First-principles data

| crystal | case | theory | remark | result |
|---|---|---|---|---|
| single Sb atom on unsupported 1H-phase WS2 monolayer with one W atom removed | at its most stable site | r2SCAN+rVV10 | - | perpendicular distance from the mid-plane of the sheet 0.00 angstrom; atoms-in-molecules (AIM) charge on Sb 1.44 e; site-projected moment of Sb (Hirshfeld scheme) 0.01 μB; total magnetic moment 1 μB; d_min(Sb–S) 2.51 angstrom; d_min(Sb–W) 3.12 angstrom |
| the reaction CH3CH(CH3)O* → CH3C(CH3)O* + H* on Cu(111) | - | rev-vdW-DF2 | not checked against measurements | reaction energy with each species adsorbed separately 0.55 eV |
| one Ne atom on free-standing monolayer h-BN with a six-atom hole (one ring) whose 6 rim atoms each carry one H | at the transition state for passing through | r2SCAN+rVV10 | - | sheet distortion energy ΔE_dist 0.32 eV; total spin magnetic moment 0.00 μB |
| rutile titanium dioxide | H–vacancy defect pair (H(i)–v(O)), charge +1, C2v symmetry, local vibrational mode: the highest of 2 | PBEsol at r2SCAN's lattice | the perfect host has unstable modes in r2SCAN; the H fills the vacancy | harmonic frequency calculated in the 78-atom host supercell with one k-point 1113 cm⁻¹ |
| a-Al2O3 (7.2 OH/nm²) | reaction O-H* + WCl5 → O-WCl4* + HCl at a full inhibitor layer of (dimethylamino)trimethylsilane (bound by SiMe3(NMe2) + H* → SiC3H9* + C2H7N; 2.7 per nm²), surface cell area 1.11 nm², p = 10 Pa | transition-state theory on rev-vdW-DF2//r2SCAN+rVV10 | not checked against measurements; from a constrained structure, not a true saddle; one patch of a glass that a learned potential made; the slab has a lower form; with estimated vibrations | Arrhenius activation energy of the reaction from the adsorbed state at 400 °C 1.48 eV; log10 of the first-order rate constant for reaction of the adsorbed species, in s⁻¹, at 400 °C 1.3; log10(k_−1/s⁻¹) for the reverse step at 400 °C 8.7; log10 of the reaction probability at 400 °C -12.2 |
| InGaZnO4 in a low-density amorphous state at 5.24 g/cm³ | Ga atom (bonded to 4 O at 1.83 to 1.87 Å), non-defective cell, melt-quench realization 4 | LAK on r2SCAN geometries | such values missed their lab check; a learned potential made the glass | ⁷¹Ga quadrupolar coupling constant C_Q 12.0 MHz |
| the reaction HCN* → CH* + N* on Si-terminated tetragonal MoSi2(112) precovered with 16.9 Si per nm² | 1.24 nm² cell | harmonic transition-state theory on rev-vdW-DF2 | this method missed its lab check on clean surfaces' barriers; the layer has a lower arrangement that the search missed; the barrier may be too high, as the path starts above the reactants' lowest state; the surface itself rearranges; counts from the reactant's rearranged layer; the top may be too high, as its layer is in a higher form than the reactant's | log10 of the probability of reaction per surface impingement from the gas at 300 °C -0.1 |
| bilayer of MoSSe (S-Mo-Se from the bottom) in AbA BaB stacking | bottom-up stacking notation, uppercase anions | HSE06 on r2SCAN+rVV10 geometries | not checked against measurements | valence band maximum at the Γ point with respect to the top-surface vacuum level -4.864 eV; layer-resolved VBM weight (layer 1, numbered bottom to top) 83 %; layer-resolved VBM weight (layer 2, numbered bottom to top) 17 %; CBM energy at the K point referenced to the top-surface vacuum level -3.632 eV; proportion of the conduction-band-edge state localised in layer 1 from the bottom 0.00 %; proportion of the conduction-band-edge state localised in layer 2 from the bottom 100 % |
| free-standing 2H-WS2 ML with Ti at one W site and an H atom adsorbed beside it | - | rev-vdW-DF2 | the same atoms are lower as another defect; a lower bound, as the guest's own compounds aren't counted; not checked against measurements | E^f[X⁰] in the W-rich limit, with μ(Ti) from hcp Ti and μ(H) from H2(g) 0.03 eV; E^f[X⁰] in the S-rich limit, with μ(Ti) from hcp Ti and μ(H) from H2(g) -2.46 eV |
| bare Ru(0001) | (cyclopentadienyl)tris(dimethylamido)hafnium adsorbed on a full inhibitor layer of trichloro(propyl)silane (bound by Si(nPr)Cl3 → SiC3H7Cl* + 2 Cl*; 1.3 per nm²), less one molecule per cell,, 1.57 nm² cell, gas at 10 Pa | transition-state theory on r2SCAN+rVV10 | not checked against measurements; the inhibitors move aside, over an unknown barrier; with estimated vibrations | log10 θeq of the intact molecule at 250 °C, neglecting reactions 0.0 |
| O interstitial defect in amorphous Ga2O3 | charge state -1, O–Ga bond lengths 1.99, 2.02 and 2.16 Å | r2SCAN | a learned potential made the glass | net atomic charge of that O from Bader analysis -0.93 e |
| H interstitial near the amorphous HfO2/amorphous In3GaZn2O8 interface | depth of 3.0 Å in amorphous In3GaZn2O8 from interface 1, 1 O neighbor(s) in charge state +1, 1 Hf and 1 Zn neighbor(s) in charge state -1 | r2SCAN | one site in one model; a metastable level in HSE06; the glass itself may hold the carrier; its depth differs with its charge; the same calculation in HSE06 missed its lab check | Et − Ev (0/-1), a-In3GaZn2O8 0.31 eV |